Computed values

β-Ga2O3(-201) capped with amorphous Al2O3, O atom (bonded to 3 Ga at 1.86 to 1.95 Å; 2.5 Å from the defect's centre; 6.0 Å into the β-Ga2O3 from the other interface) at an O vacancy (charge 0; 6.0 Å into the β-Ga2O3 from the interface) in a stack by r2SCAN ΔSCF on HSE06 geometries (remark: atoms' shifts narrowly missed their lab check; one small model of the interface; the glass has partly ordered) -> total O 1s core-level shift referenced to the mean line of defect-free β-Ga2O3 0.09 eV
amorphous indium zinc oxide with an atomic In:Zn ratio of 5:1, O atom (neighbours Zn at 1.96 Å (which has 4 O), In at 2.11 Å (5 O), In at 2.19 Å (6 O), In at 2.22 Å (6 O)), quenched sample no. 3, free of defects by LAK ΔSCF on r2SCAN geometries (remark: not checked against measurements; a learned potential made the glass) -> ΔBE(O 1s) relative to the O mean in the defect-free film 0.06 eV
beta-Ga2O3 in C2/m, Al on Ga's site next to interstitial Li, charge +1, on the Ga site with 6 O at 1.94 to 2.07 Å, atom: O with 1 Li at 1.76 Å, 2 Ga at 1.90 to 2.00 Å and 1 Al at 1.92 Å, 1.8 Å from the defect by HSE06 ΔSCF on r2SCAN geometries (remark: such values missed their lab check) -> O 1s XPS chemical shift vs. the equivalent site in the defect-free crystal 0.69 eV, O 1s core-level shift with respect to the site-averaged pristine bulk value 0.46 eV
clean Cu2O(111), O atom (bonded to C; accepting an H bond from O) of intact adsorbed hexafluoroacetylacetone (enol), adsorbed at a surface density of 0.81 × 10¹⁴ per cm² by r2SCAN ΔSCF on r2SCAN+rVV10 geometries (remark: not checked against measurements; another termination may be more stable; the surface is metastable, as it has a lower form; includes a rearrangement of the slab; at best metastable, as a reacted form is lower; less sure, as electrons probably drifted into a level that the hole pulls down) -> O 1s XPS binding-energy shift relative to O bonded to C in gaseous 1,1,1,5,5,5-hexafluoro-2,4-pentanedione -2.68 eV, final-state part of the O 1s core-level shift relative to O bonded to C in gas-phase Hhfac -1.91 eV
hydroxylated hexagonal La2O3(0001) surface at a coverage of 10.0 OH nm⁻², surface O atom (bonded to H and 3 La, and to Hf of the adsorbate; donating an H bond to O; 0.1 Å below the adsorbate-free surface's top heavy atom) beside the adsorbed product of the step O-Hf(NMe2)3* + H2O → O-Hf(NMe2)2(OH)* + HNMe2 (earlier: Hf(NMe2)4 binds at O-H and loses NMe2 as HNMe2), adsorbed at a surface density of 0.83 × 10¹⁴ per cm² by r2SCAN ΔSCF on r2SCAN+rVV10 geometries (remark: its lab check passed, but had no case like this; one of several forms of this termination; the surface is metastable, as it has a lower form; the substrate's O line converged slowly; the product may have lower forms; a little less sure, as it converged slowly) -> binding energy offset of the oxygen 1s photoemission peak from the substrate's own peak 2.17 eV, relaxation contribution to the O 1s chemical shift with respect to the substrate peak 1.22 eV
a-In–Ga–Zn–O with cation ratio In:Ga:Zn = 1:3:6, O atom (neighbours Ga at 1.84 Å (which has 4 O), Ga at 1.89 Å (4 O), Zn at 2.01 Å (5 O)), quenched sample no. 5, free of defects by r2SCAN ΔSCF (remark: not checked against measurements; a learned potential made the glass) -> ΔBE(O 1s) relative to the O mean in the defect-free film 0.33 eV
amorphous indium gallium oxide with an atomic In:Ga ratio of 1:2, O atom (neighbours Ga at 1.91 Å (which has 5 O), In at 2.07 Å (5 O), In at 2.15 Å (7 O)), quenched sample no. 3, free of defects by r2SCAN ΔSCF (remark: not checked against measurements; a learned potential made the glass) -> ΔBE(O 1s) relative to the O mean in the defect-free film -0.87 eV
amorphous InGaZnO4, O atom (of those within 4 Å) whose 1s level changes most at an O vacancy (charge +2) by LAK ΔSCF on r2SCAN geometries (remark: not checked against measurements; a learned potential made the glass; without the cell's charged background, about 0.2 eV higher per unit of positive charge; some sites include a lasting rearrangement of the glass) -> O 1s BE shift vs. the defect-free film's O mean (average of 71 sites) 0.37 eV, O 1s core-level binding energy shift relative to the O average in the defect-free film (minimum over 71 sites) -0.64 eV, ΔBE(O 1s) relative to the O mean in the defect-free film (max of 71 sites) 1.27 eV, chemical shift of the O 1s binding energy with respect to its average in the defect-free film, averaged over the 5 O atoms bound to 2 In and 1 Ga 0.16 eV
bare TiN(100), O atom (bonded to S, and to Ti of the surface) of intact adsorbed SOCl2, coverage 0.86 per nm² by RPBE ΔSCF on r2SCAN+rVV10 geometries (remark: not checked against measurements; partly dissociated, with a bond stretched by over 18%; at best metastable, as a reacted form is lower) -> BE(O 1s) + Φ(adsorbate-free surface) − BE(O 1s, O bonded to S in SOCl2 gas) -5.27 eV
HfO2 on In2O3 (both amorphous), O atom (bonded to 1 H at 0.96 Å and 2 In at 2.17 to 2.27 Å; bonded to the added H; 2.7 Å into the amorphous In2O3 from the interface) at an In vacancy with added 3 H (charge +6; 3.0 Å into the amorphous In2O3 from the interface) in a stack by PBEsol ΔSCF on HSE06 geometries (remark: atoms' shifts narrowly missed their lab check; one small model of the interface; includes a wider rearrangement of the stack; an unsure alignment) -> ΔBE(O 1s) vs. the interior mean of defect-free amorphous In2O3 1.66 eV, initial-state component of the O 1s binding-energy shift, referenced to the average peak position inside the pristine a-In2O3 0.71 eV, core-hole relaxation contribution to the O 1s chemical shift vs. the defect-free a-In2O3 interior average 0.95 eV
hydroxylated α-Al2O3(0001) slab carrying 15.3 bridging OH groups per square nanometer of surface, O atom (in C4H10AlO4; bonded to 2 O) of the adsorbed product of the step O-AlMe(OiPr)* + O3 → O-Al(OiPr)(OOOMe)* (earlier: AlMe2(OiPr) monomer binds at O-H and loses Me as CH4), adsorbed at a surface density of 0.73 × 10¹⁴ per cm² by HSE06 ΔSCF on r2SCAN+rVV10 geometries (remark: not checked against measurements; the product may have lower forms; less sure, as electrons probably drifted into a level that the hole pulls down) -> O 1s XPS binding-energy shift relative to O bonded to 2 O in O3 gas -8.68 eV
TiN(001)/m-ZrO2(010)/TiN(001) stack with 5.5 extra O atoms per nm², O atom (bonded to 1 Al at 1.71 Å and 2 Zr at 1.99 to 2.74 Å; bonded to the added Al; 2.1 Å into the monoclinic ZrO2(010) from the electrode's outer plane) at Al on Ti's site (1.0 Å outside the electrode's outer plane) in a stack by LAK ΔSCF on r2SCAN geometries (remark: atoms' shifts narrowly missed their lab check; one small model of the interface; atoms move off their sites; the shift's zero is unsure by a few tenths of an eV) -> O 1s binding energy minus its mean over atoms 3 to 5.5 Å from the metal in monoclinic ZrO2(010) without the defect -0.07 eV
a-In–Ga–Zn–O with cation ratio In:Ga:Zn = 2:3:1, O atom (of a hydroxyl; neighbours Ga at 1.97 Å (which has 5 O), Ga at 1.97 Å (5 O); H at 0.974 Å; 0.97 Å from the defect) at interstitial H (charge +1; as a hydroxyl; nearest metals Ga at 2.4 Å, Ga at 2.5 Å, Ga at 2.9 Å, Ga at 2.9 Å and In at 3.4 Å) by LAK ΔSCF on r2SCAN geometries (remark: a learned potential made the glass; without the cell's charged background, about 0.2 eV higher per unit of positive charge) -> ΔBE(O 1s) relative to the O mean in the defect-free film 1.59 eV
a-In–Ga–Zn–O with cation ratio In:Ga:Zn = 3:2:1, O atom (neighbours Ga at 2.08 Å (which has 6 O), In at 2.12 Å (6 O), Ga at 2.19 Å (5 O), In at 2.28 Å (6 O); 3.9 Å from the defect) at interstitial H (charge -1; as H on metal; nearest metals Ga at 1.7 Å, Ga at 1.9 Å, Ga at 2.8 Å, Ga at 2.9 Å and In at 3.3 Å) by r2SCAN ΔSCF (remark: not checked against measurements; a learned potential made the glass; usually not the lowest form at this charge; without the cell's charged background, about 0.2 eV higher per unit of positive charge) -> ΔBE(O 1s) relative to the O mean in the defect-free film -0.69 eV
Si(001)–SiO2 interface, O atom (bonded to 2 Si at 1.61 to 1.66 Å with an angle of 135°; 3.6 Å from the defect's centre; 0.5 Å into the Si from the interface) at a Si dangling bond (backed by three Si, a model of the Pb1 centre) with Sb in place of the Si (charge 0; 0.3 Å into the Si from the interface) in a stack by r2SCAN ΔSCF on HSE06 geometries (remark: atoms' shifts narrowly missed their lab check; one small model of the interface) -> ΔBE (O 1s, same atom, with defect minus without) 0.05 eV
Hf0.5Zr0.5O2 (orthorhombic, (100) orientation) on SiO2 (amorphous), O atom (bonded to 1 H at 0.98 Å, 1 Si at 1.82 Å and 1 Hf at 2.20 Å; bonded to the added H; 0.6 Å into the amorphous SiO2 from the interface) at an O vacancy with added H (charge +3; 1.4 Å into the amorphous SiO2 from the interface) in a stack by r2SCAN ΔSCF on HSE06 geometries (remark: atoms' shifts narrowly missed their lab check; one small model of the interface; the alloy is an ordered stand-in; includes a wider rearrangement of the stack; atoms move off their sites; the passivant doesn't stay bonded at the defect; includes this model's interface dipole) -> O 1s core-level shift from the average line within undefected orthorhombic-phase Hf0.5Zr0.5O2 2.61 eV
Si(001)–HfO2 interface, added O atom (bonded to 1 H at 0.98 Å and 1 Si at 1.64 Å with an angle of 115°; 0.6 Å into the amorphous HfO2 from the interface) at a Si dangling bond (backed by two Si and one O) with added OH (charge 0; 0.4 Å into the amorphous HfO2 from the interface) in a stack by r2SCAN ΔSCF on HSE06 geometries (remark: atoms' shifts narrowly missed their lab check; one small model of the interface) -> ΔBE(O 1s) vs. the interior mean of defect-free amorphous HfO2 1.22 eV
bare monoclinic HfO2(001), O atom (bonded to H and C, and to Hf of the surface; donating an H bond to O) of intact adsorbed hexafluoroacetylacetone (enol), coverage 0.95 per nm² by PBEsol ΔSCF on r2SCAN+rVV10 geometries (remark: not checked against measurements; the surface is metastable, as it has a lower form; at best metastable, as a reacted form is lower; a bond of the surface opens) -> core-electron binding-energy shift of O 1s relative to O bonded to H and C in Hhfac vapour -1.95 eV
amorphous In-Ga oxide (In:Ga = 1:5), O atom (of a hydroxyl; neighbours Ga at 1.88 Å (which has 3 O), Ga at 1.90 Å (4 O); H at 1.013 Å; 1.01 Å from the defect) at an O vacancy holding two H (charge +2; as one H on metal and a hydroxyl; the missing O was bonded to 1 In and 2 Ga; nearest metals Ga at 1.8 Å, Ga at 1.9 Å, In at 2.5 Å, Ga at 3.2 Å and Ga at 3.6 Å) by LAK ΔSCF on r2SCAN geometries (remark: a learned potential made the glass; without the cell's charged background, about 0.2 eV higher per unit of positive charge) -> ΔBE(O 1s) relative to the O mean in the defect-free film 1.62 eV
amorphous SiO2 with 4.1 OH groups/nm², O atom (in C2H7O2Si; bonded to H and Si; donating an H bond to O) of the adsorbed product of the step O-SiMe(OMe)2* + H2O → O-SiMe(OH)(OMe)* + MeOH (earlier: SiMe(OMe)3 binds at O-H and loses OMe as MeOH), adsorbed at a surface density of 0.69 × 10¹⁴ per cm² by r2SCAN ΔSCF on r2SCAN+rVV10 geometries (remark: not checked against measurements; one small patch, and a learned potential made the glass; the surface is metastable, as it has a lower form; the product may have lower forms) -> ΔE_B(O 1s) relative to O bound to 2 H in H2O(g) -1.97 eV, initial-state contribution to the O 1s core-level shift relative to O bonded to 2 H in gas-phase H2O 0.09 eV, final-state contribution to the O 1s core-level shift relative to O bonded to 2 H in gas-phase H2O -2.06 eV
Si(001)–Si4O5N2 interface, O atom (bonded to 2 Si at 1.60 to 1.61 Å with an angle of 153°; 3.2 Å from the defect's centre; 2.8 Å into the amorphous Si4O5N2 from the interface) at a Si dangling bond (backed by three Si, a model of the Pb1 centre) with added F (charge 0; 0.4 Å into the Si from the interface) in a stack by PBEsol ΔSCF on HSE06 geometries (remark: atoms' shifts narrowly missed their lab check; one small model of the interface) -> ΔBE(O 1s) vs. the interior mean of defect-free amorphous Si4O5N2 -0.38 eV, initial-state component of the O 1s binding-energy shift, referenced to the average peak position inside the pristine a-Si4O5N2 -0.36 eV, core-hole relaxation contribution to the O 1s chemical shift vs. the defect-free a-Si4O5N2 interior average -0.02 eV
amorphous gallium zinc oxide with an atomic Ga:Zn ratio of 1:2, O atom (neighbours Zn at 1.89 Å (which has 4 O), Zn at 1.91 Å (4 O), Zn at 2.00 Å (3 O), Zn at 2.04 Å (4 O); 3.69 Å from the defect) at an O vacancy holding one H (charge -1; as H on metal; the missing O was bonded to 1 Ga and 3 Zn; nearest metals Ga at 1.8 Å, Zn at 2.1 Å, Zn at 2.2 Å, Zn at 2.8 Å and Zn at 3.2 Å) by r2SCAN ΔSCF (remark: not checked against measurements; a learned potential made the glass; metals trap two of the electrons, and in HSE06 such forms are almost never as stable as charge +1; without the cell's charged background, about 0.2 eV higher per unit of positive charge) -> ΔBE(O 1s) relative to the O mean in the defect-free film -0.11 eV
clean GaN(10-10), O atom (bonded to C, and to Ga of the surface) of intact adsorbed HCOOH, adsorbed at a surface density of 1.01 × 10¹⁴ per cm² by HSE06 ΔSCF on r2SCAN+rVV10 geometries (remark: not checked against measurements; at best metastable, as a reacted form is lower) -> E_B(O 1s) − E_B(O 1s, O bonded to C in HCOOH gas) -3.58 eV
Ru(0001), with a quarter layer of O in hcp hollows (2×2), O atom (bonded to C and Hf, and to Ru of the surface) of intact adsorbed Hf(MeCp)2Me(OMe), coverage 0.57 per nm² by PBEsol ΔSCF on r2SCAN+rVV10 geometries (remark: not checked against measurements; at best metastable, as a reacted form is lower) -> core-level O 1s binding-energy shift (relative to O bonded to C and Hf in gaseous Hf(MeCp)2Me(OMe), after adding the adsorbate-free surface's work function) -0.47 eV
uncovered (111) face of Y2O3 in its bixbyite form, O atom (bonded to Mo, and to Y of the surface) of intact adsorbed MoO2Cl2, adsorbed at a surface density of 0.52 × 10¹⁴ per cm² by HSE06 ΔSCF on r2SCAN+rVV10 geometries (remark: not checked against measurements; partly dissociated, with a bond stretched by over 18%; at best metastable, as a reacted form is lower; less sure, as electrons probably drifted into a level that the hole pulls down) -> E_B(O 1s) − E_B(O 1s, O bonded to Mo in MoO2Cl2 gas) -2.47 eV
amorphous Al2O3 on amorphous SiO2, O atom (bonded to 1 H at 0.99 Å and 2 Al at 1.82 to 1.83 Å; bonded to the added H; 4.6 Å into the amorphous Al2O3 from the interface) at an O vacancy with added 2 H (charge +2; 3.0 Å into the amorphous Al2O3 from the interface) in a stack by r2SCAN ΔSCF on HSE06 geometries (remark: atoms' shifts narrowly missed their lab check; one small model of the interface) -> ΔBE(O 1s) vs. the interior mean of defect-free amorphous Al2O3 3.41 eV
(110) silicon with HfO2 over an interlayer of SiO2, O atom (bonded to 3 Hf at 2.00 to 2.20 Å; 2.7 Å from the defect's centre; 4.8 Å into the amorphous HfO2 from the SiO2/HfO2 interface nearest the channel's lower face) at interstitial H (charge -1; 3.7 Å into the amorphous HfO2 from the SiO2/HfO2 interface nearest the channel's lower face) in a stack by HSE06 ΔSCF (remark: atoms' shifts narrowly missed their lab check; one small model of the interface; includes a wider rearrangement of the stack) -> ΔBE (O 1s, same atom, with defect minus without) -0.16 eV
amorphous gallium zinc oxide with an atomic Ga:Zn ratio of 1:5, O atom (neighbours Zn at 1.92 Å (which has 3 O), Zn at 1.99 Å (4 O), Zn at 2.00 Å (4 O), Zn at 2.06 Å (3 O); 2.91 Å from the defect) at an O vacancy holding two H (charge 0; as two H on metals; the missing O was bonded to 2 Ga and 1 Zn; nearest metals Ga at 1.8 Å, Zn at 2.0 Å, Ga at 2.8 Å, Zn at 3.2 Å and Zn at 3.3 Å) by r2SCAN ΔSCF (remark: not checked against measurements; a learned potential made the glass; includes a lasting rearrangement of the glass) -> ΔBE(O 1s) relative to the O mean in the defect-free film 0.62 eV
Si(001)–Si2N2O interface, O atom (bonded to 3 Si at 1.77 to 1.87 Å; 0.7 Å from the defect's centre; 3.2 Å into the amorphous Si2N2O from the interface) at an N vacancy (charge +1; 2.7 Å into the amorphous Si2N2O from the interface) in a stack by PBEsol ΔSCF on HSE06 geometries (remark: atoms' shifts narrowly missed their lab check; one small model of the interface; atoms move off their sites) -> ΔBE(O 1s) vs. the interior mean of defect-free amorphous Si2N2O 1.85 eV, initial-state component of the O 1s binding-energy shift, referenced to the average peak position inside the pristine a-Si2N2O 2.42 eV, core-hole relaxation contribution to the O 1s chemical shift vs. the defect-free a-Si2N2O interior average -0.57 eV
ZrO2 on Al2O3 (both amorphous), O atom (bonded to 1 Al at 1.77 Å and 2 Zr at 1.96 to 2.62 Å; 1.5 Å from the defect's centre; 0.3 Å into the amorphous ZrO2 from the interface) at an O vacancy (charge +2; 1.1 Å into the amorphous Al2O3 from the interface) in a stack by HSE06 ΔSCF (remark: atoms' shifts narrowly missed their lab check; one small model of the interface) -> ΔBE (O 1s, same atom, with defect minus without) 1.32 eV
amorphous In-Zn oxide (In:Zn = 1:2), O atom (neighbours Zn at 1.97 Å (which has 4 O), Zn at 1.98 Å (4 O), Zn at 1.99 Å (5 O), In at 2.20 Å (5 O); 2.56 Å from the defect) at interstitial H (charge -1; as H on metal; nearest metals Zn at 1.8 Å, In at 1.9 Å, In at 2.3 Å, Zn at 2.8 Å and Zn at 3.2 Å) by HSE06 ΔSCF on r2SCAN geometries (remark: not checked against measurements; a learned potential made the glass; usually not the lowest form at this charge; includes a lasting rearrangement of the glass; without the cell's charged background, about 0.2 eV higher per unit of positive charge) -> ΔBE(O 1s) relative to the O mean in the defect-free film -0.02 eV
amorphous In-Ga-Zn oxide (In:Ga:Zn = 1:3:2), O atom (neighbours Ga at 1.85 Å (which has 4 O), Zn at 2.07 Å (5 O), In at 2.09 Å (5 O); 2.43 Å from the defect) at an O vacancy (charge +2; the missing O was bonded to 1 In and 2 Ga; nearest metals Ga at 2.4 Å, In at 2.5 Å, Ga at 2.5 Å, Zn at 2.9 Å and Zn at 3.3 Å) by LAK ΔSCF on r2SCAN geometries (remark: not checked against measurements; a learned potential made the glass; without the cell's charged background, about 0.2 eV higher per unit of positive charge) -> ΔBE(O 1s) relative to the O mean in the defect-free film -0.04 eV